[DFT-PBEsol] Cs3Bi3Te2SSe3 (Cm): Hill shear modulus = 16.74 GPa, E_VRH = 42.63 GPa, isotropic Poisson ratio (VRH) = 0.274, speed of sound (longitudinal, polycrystalline) = 2.946 km/s, polycrystalline shear wave velocity = 1.645 km/s
[DFT-PBEsol] ZrTiPt2Si2 (P-4m2), -1.6% biaxial strain in the (100) plane: V/N = 17.3 A^3/atom
[DFT-PBEsol] MoFr2OI5 (I4mm), -1.5% uniaxial deformation along [110] (remark: not the ground state): calculated electronic band gap = 0.27 eV
[DFT-PBEsol] rutile tin dioxide (P4_2/mnm), at 5 GPa (remark: without LO-TO splitting): highest phonon wavenumber at q = 0 (without LO–TO splitting) = 764 cm⁻¹; vs measured: SnO2 (rutile, P42/mnm) at ambient pressure: highest zone-centre phonon 782 cm⁻¹ (single crystal, B2g)